Within r2SCAN+rVV10, one N2 molecule in glassy Zr2Al2O7 (at one cell's bottleneck, in a ring of 3 Al, 2 Zr and 5 O atoms, centred 0.52 Å from the nearest atom of the undisturbed glass, closest contact N to O 2.16 Å) (remark: a learned potential made the glass; bonds of the glass change; for the intact gas, which may also react with the glass) is found to have a site-to-site jump distance across the barrier of 4.2 angstrom, a maximum host-atom displacement between the endpoints of the migration step of 0.5 angstrom, an energy barrier for that single jump from its higher-energy side at coarser settings of 1.36 eV and a diffusion barrier of that individual hop from its more stable site, with coarser settings of 1.69 eV.
Within r2SCAN+rVV10, one NO molecule in amorphous SiO2 with one OH group per six Si atoms (Si36O75H6 model) (at the bottleneck of one simulation cell, centered 2.35 Å from the nearest atom of the unperturbed glass, shortest guest–host contact N···O 2.58 Å) (remark: the glass is a bond-switching model; the search can miss sites where the gas takes an electron or reacts) is found to have a site-to-site jump distance across the barrier of 2.5 angstrom, a maximum host-atom displacement between the endpoints of the migration step of 0.9 angstrom, an energy barrier for that single jump from its higher-energy side at coarser settings of 0.07 eV and a diffusion barrier of that individual hop from its more stable site, with coarser settings of 0.24 eV.
One NH3 molecule in SiOₓ glass (x = 1.5, simulated as Si44O66) (at one cell's bottleneck, in a ring of 7 Si and 5 O atoms, centred 1.57 Å from the nearest atom of the undisturbed glass, closest contact H to O 1.80 Å) was studied in r2SCAN+rVV10 (remark: the glass is a bond-switching model; for the intact gas, which may also react with the glass; a lower path may be missing), where its site-to-site jump distance across the barrier equals 4.1 angstrom, its maximum host-atom displacement between the endpoints of the migration step equals 0.5 angstrom, its energy barrier for that single jump from its higher-energy side at coarser settings equals 0.81 eV and its diffusion barrier of that individual hop from its more stable site, with coarser settings equals 0.90 eV.
Within r2SCAN+rVV10, one Ar atom in glassy TiSi2O6 (at one cell's bottleneck, in a ring of 1 Ti, 7 Si and 8 O atoms, centred 1.75 Å from the nearest atom of the undisturbed glass, closest contact Ar to O 2.66 Å) (remark: a learned potential made the glass) is found to have a site-to-site jump distance across the barrier of 6.1 angstrom, a maximum host-atom displacement between the endpoints of the migration step of 0.7 angstrom, an energy barrier for that single jump from its higher-energy side at coarser settings of 1.26 eV and a diffusion barrier of that individual hop from its more stable site, with coarser settings of 1.43 eV.